Simulation summary

Formula & Symmetry & Functional & Formation energy [eV per atom] \\
\hline
BaSrAlTaO$_6$ & F$\bar{4}$3m, No. 216 & r2SCAN & -3.3 \\
CsMg$_2$(BF$_4$)$_5$ & P$\bar{1}$, No. 2 & r2SCAN & -3.3 \\
Au$_4$Sb$_4$P$_8$BrF$_{47}$ & P1, No. 1 & HSE06+D3 & -2.3 \\
MgPH & P4$_2$/mbc, No. 135 & HSE06 & -0.4 \\
NiCoTaTe$_2$ & Pnma, No. 62 & r2SCAN+rVV10 & -0.3 \\
Sc3B5Bi & P-3m1 & r2SCAN & -0.8 \\
Mo$_{10}$Ru$_{15}$Ir$_{14}$Zn$_{21}$ & C2/m, No. 12 & r2SCAN & -0.2 \\
Cs$_2$Pb$_2$O$_3$ & I2$_1$3, No. 199 & r2SCAN+rVV10 & -1.4 \\
Ca$_2$NiOs$_3$ & P6$_3$/mmc, No. 194 & r2SCAN & 0.0 \\
Mg$_2$HgCdSe$_4$ & I$\bar{4}$2m, No. 121 & r2SCAN+rVV10 & -1.0 \\
NaNbS$_6$ & Cmcm, No. 63 & r2SCAN & -0.6 \\
LiMn$_{11}$Ge$_{11}$O$_{33}$(CO$_3$) & P1, No. 1 & HSE06 & -1.8 \\